Computed values

crystal	symmetry	case	functional	remark	formation energy E_f [eV]
orthorhombic CaAgBi	Cmc21	neutral interstitial copper atom, 24-atom cell, μ_i = μ_i(pure element)	vdW-DF2	doubtful: it includes the strain energy of another functional's geometry	1.6
tetragonal CoNi6Cu	P4/mmm	neutral cobalt-on-nickel antisite defect (next to 4 Co and 8 Ni), 32-atom cell, μ_i = μ_i(pure element)	SevenNet-0 (machine-learned potential)	-	0.1
CaCu2Ge	P63/mmc	neutral B interstitial, 32-atom cell, from the pure elements	SCAN	doubtful: it includes the strain energy of another functional's geometry	1.7
rhombohedral Pd6AuSn12	R-3	neutral native gold interstitial, 38-atom cell, μ_i = μ_i(pure element)	GGA-PBEsol	-	-1.6
tetragonal ScZrTiAl	P4/nmm	neutral zirconium-on-titanium antisite defect, 32-atom cell, μ_i = μ_i(pure element)	OFR2	doubtful: it includes the strain energy of another functional's geometry	-0.1
monoclinic Zn6S5Te	C2	neutral zinc vacancy (site 2 of 3), 36-atom cell, μ_i = μ_i(pure element)	PET-OMat-S (machine-learned potential)	-	3.4
LaTi2Zn9	C2/m	neutral Ti vacancy, 36-atom cell, from the pure elements	MACE-MPA-0 (machine-learned potential)	-	1.8
monoclinic ordered CdSe0.25Te0.75	Pm	neutral cadmium-on-tellurium antisite defect (site 3 of 6), 32-atom cell, μ_i = μ_i(pure element)	rMS-RPBEl	doubtful: it includes the strain energy of another functional's geometry	2.8